Calculated properties

Crystal, Symmetry, System, Functional, Remark, Result
(211) twin boundary in WSi2 with the C11b structure, -, -, RPBE, not checked against measurements, grain boundary energy per unit area 1.431 J m-2
tetragonal HfO2 (P42/nmc), -, "clamped to the polar phase's (011) plane at 0% biaxial strain, in its own lowest orientation", r2SCAN+rVV10, -, average volume per cation 33.20 Å^3; half the trace of the in-plane stress tensor (tensile positive) 1.4 GPa
zinc-blende-type GaN alloyed with Sc at a cation fraction of 33.3%, -, "stress-free, one quasi-random Ga32Sc16N48 cell", LDA, not checked against measurements, relative energy with respect to the wurtzite phase 63.9 meV per formula unit
CH3CH2CHC* on Rh(211), -, -, optB88-vdW//rev-vdW-DF2, the same calculation in rev-vdW-DF2 missed its lab check, formation energy w.r.t. CH4(g) + H2(g) 2.50 eV
gas-phase dissociative ionization e⁻ + V(NMe2)3 → V(NMe2)2⁺ + NMe2 + 2 e⁻, -, -, r2SCAN-D4//ωB97X-D3(BJ), not checked against measurements, reaction threshold energy from thermochemistry at 0 K 8.82 eV
reaction Ti(N(CH3)2)4* → Ti(N(CH3)2)3* + N(CH3)2* on Si-terminated C54-TiSi2(111) precovered with 8.8 Si per nm², -, 1.82 nm² cell, harmonic transition-state theory on r2SCAN+rVV10//rev-vdW-DF2, "the same calculation in rev-vdW-DF2 missed its lab check on clean surfaces' barriers; the surface itself rearranges; the barrier may be far too high, as the path may not begin at the reactant's lowest pose; the search may have missed a lower arrangement of the layer; DFT didn't follow the whole path", "log10 kb (s⁻¹ per site, unit coverages) at 300 °C -0.2"
amorphous SiO2 with 4.1 OH per nm², -, "band of the rock of CH2 bonded to C and N (mixed with the rock of CH3 bonded to C; 2 modes per cell) at the reacting site after the step O-H* + O-Hf(NEtMe)3* → (O)2Hf(NEtMe)2* + HNEtMe (earlier: Hf(NEtMe)4 binds at O-H and loses NEtMe as HNEtMe), 1.5 nm² cell", PBEsol, "not checked against measurements; one small patch, and a learned potential made the glass; the product may have lower forms; rough, from few k-points", "integrated IR absorption intensity per cell, summed over both in-plane polarisations 9.5 km/mol"
Al(CH3)3 adsorbed on an aluminum-terminated RuAl(100) slab precovered with 16.7 fluorine atoms per nm², -, 1.07 nm² cell, r2SCAN+rVV10//rev-vdW-DF2, the same calculation in rev-vdW-DF2 missed its lab check on clean surfaces; the surface itself rearranges; an adsorbed state may be short-lived; it binds differently on the clean surface, coverage-induced change in adsorption energy from the clean surface (positive if weaker) 1.26 eV
the gas-phase ion-pair formation e⁻ + CHF2CF2 → CHF2⁺ + CF2⁻ + e⁻, -, "parent molecule: 1,1,2,2-tetrafluoroethyl radical", B2GP-PLYP-D3(BJ)//ωB97X-D3(BJ), not checked against measurements, reaction threshold energy from thermochemistry at 0 K 10.80 eV
gas-phase oxidative addition Ir(acac)(cod) + NH3 → IrH(acac)(NH2)(cod), -, "acac: acetylacetonate, cod: 1,5-cyclooctadiene", PW6B95-D3(BJ)//ωB97X-D3(BJ), "the same calculation in ωB97M-V missed its lab check on transition metals' reaction enthalpies; a species has a lower, rearranged form", ΔHr(T = 298 K) 65.9 kJ mol⁻¹
a-HfO2/a-Al2O3 stack, -, Hf atom (bonded to 4 O at 1.94 to 2.11 Å; 2.0 Å from the defect's centre; 0.7 Å into the amorphous HfO2 from the interface) at an O vacancy (charge 0; 1.0 Å into the amorphous Al2O3 from the interface) in a stack, r2SCAN ΔSCF on HSE06 geometries, atoms' shifts narrowly missed their lab check; one small model of the interface; the frozen core made Hf's shifts 21% too large in test molecules, Hf 4f core-level shift with respect to the mean binding energy in the interior of a-HfO2 without the defect -0.53 eV
MoN, Pnma, interstitial Co, PBEsol on r2SCAN geometries, "not checked against measurements; the perfect host can distort, which makes this less sure", solution energy of Co relative to bulk Co 3.42 eV
2H-WSe2, -, point defect Au_i, r2SCAN+rVV10 with HSE06 band edges, a lower state may be missing; a charge may not be stable; such peaks were too low in GaN, emission peak energy for radiative hole capture in charge state 0 0.92 eV
isolated neutral Rb–Y diatomic system, -, lowest electronic state found, scalar-relativistic r2SCAN, -, energy separation of the two lowest-lying electronic configurations found at an internuclear distance of 0.5 Å 0.17 eV; energy separation of the two lowest-lying electronic configurations found at an internuclear distance of 0.6 Å 0.13 eV; energy separation of the two lowest-lying electronic configurations found at an internuclear distance of 0.7 Å 0.32 eV; energy separation of the two lowest-lying electronic configurations found at an internuclear distance of 0.8 Å 0.09 eV; energy separation of the two lowest-lying electronic configurations found at an internuclear distance of 0.9 Å 0.08 eV; energy separation of the two lowest-lying electronic configurations found at an internuclear distance of 1 Å 0.17 eV
gas-phase dissociation InH(OtBu) → InH + OtBu, -, -, r2SCAN-D4//ωB97X-D3(BJ), not checked against measurements, BDE(0 K) 2.01 eV
ferroelectric o-phase (Pca21) Hf0.5Zr0.5O2 (111) layer between two grounded Ru (0001) contacts, -, "6 cation planes thick, ordered alloy, hcp Ru strained to fit the film, abrupt single-domain model, polarization counted from cubic fluorite, with 1/2 O added for each outermost cation at its top interface, polarized toward the top interface, planes counted from the interface that the polarization points away from", r2SCAN+rVV10, not checked against measurements, "avg. cation Bader charge, cation plane no. 1 2.58 e; avg. cation Bader charge, cation plane no. 2 2.67 e; avg. cation Bader charge, cation plane no. 3 2.67 e; avg. cation Bader charge, cation plane no. 4 2.67 e; avg. cation Bader charge, cation plane no. 5 2.67 e; avg. cation Bader charge, cation plane no. 6 2.62 e"
bare Ru(0001), -, "Si atom (bonded to H, and to 3 Ru of the surface) of intact adsorbed SiH2, coverage 0.99 per nm²", r2SCAN ΔSCF on r2SCAN+rVV10 geometries, "its lab check passed, but had no case like this; partly dissociated, with a bond stretched by over 18%; at best metastable, as a reacted form is lower", Si 2p3/2 XPS peak position on a Fermi-referenced binding-energy scale calibrated with one measured line 99.18 eV
polar dissociation of an isolated IrF(CO) molecule to IrF⁻ and CO⁺ by electron impact, -, -, CCSD(T)//ωB97X-D3(BJ), not checked against measurements, reaction threshold energy from thermochemistry at 0 K 14.86 eV
reaction Ir(acac)3* → Ir(CH3C(O)CHC(CH2)O)(acac)2* + H* on Si-terminated IrSi(011) (axes b < a < c), -, acac: acetylacetonate, RPBE//rev-vdW-DF2, this method puts whole depositions too far uphill, reaction energy with each species adsorbed separately -0.03 eV
β-Si3N4(0001) surface terminated with 6.0 NH2 and 6.0 NH per nm², -, "band of the symmetric C-H stretch of CH3 bonded to C (mixed with the symmetric C-H stretch of CH2 bonded to two C; one mode per cell) at the reacting site after the step N-H* + Si(nPr)Cl3 → N-Si(nPr)Cl2* + HCl, 1.5 nm² cell", PBEsol, "not checked against measurements; the product may have lower forms; rough, from few k-points", "integrated IR absorption intensity per cell, summed over both in-plane polarisations 29 km/mol"
Al2/Al(111), -, "lowest form found, unreacted with the surface", RPBE, the same calculation in r2SCAN+rVV10 missed its lab check, energy gain per atom on clustering of isolated adatoms (positive if clustering is favorable) 0.17 eV; energy required to detach a single atom from the cluster onto the bare surface as an isolated adatom 0.35 eV; formation energy per atom relative to the bulk metal 0.53 eV; energy released per atom on forming the adsorbed cluster from free gas-phase atoms (positive if exothermic) 2.63 eV
Ga1 N1, P6_3mc, "interstitial Mg atom at an edge-type threading dislocation (a-type), Burgers vector 1/3⟨11-20⟩, line along [0001], glide plane (1-100), core structure: 8 ring, one defect per 10.4 Å of line", HSE06 on r2SCAN geometries, "the same calculation in r2SCAN missed its lab check in Si; the clean core has a lower form, which was corrected for; the core shifts or is rebuilt, so it depends on the defects' spacing", "Eb to the dislocation (Eb > 0 attractive), EF − E_VBM = 0.65 eV 3.83 eV; Eb to the dislocation (Eb > 0 attractive), EF − E_VBM = 2.84 eV 7.40 eV"
Nb4N5, I4/m, r2SCAN structure, r2SCAN+SOC + Boltzmann transport with a constant relaxation time, the same calculation in r2SCAN missed its lab check on Hall coefficients for a constant mean free path; so anisotropic that a polycrystal's value can lie far from the mean, "ordinary low-field Hall coefficient RH for B ∥ a at 295 K (negative for electrons) -1.41 ×10⁻¹⁰ m³/C; ordinary Hall resistivity per unit field ρH/B at 295 K for weak B along c (negative for electron-like conduction) -6.38 ×10⁻¹⁰ m³/C; ordinary ⟨RH⟩ (295 K, B → 0, orientation average) -3.07 ×10⁻¹⁰ m³/C"
a-InGaZnO4 (cooling rate 270 K/ps), -, "O atom (bonded to 2 In and 1 Ga; 3.33 Å from the defect) at an O vacancy holding two H (charge +2; as one H on metal and a hydroxyl; the missing O was bonded to 2 In and 2 Ga; nearest metals Ga at 1.8 Å, In at 2.0 Å, Ga at 2.4 Å, In at 2.6 Å and In at 3.7 Å)", HSE06 on r2SCAN geometries, such values missed their lab check; a learned potential made the glass, ¹⁷O NMR quadrupolar coupling parameter C_Q 6.39 MHz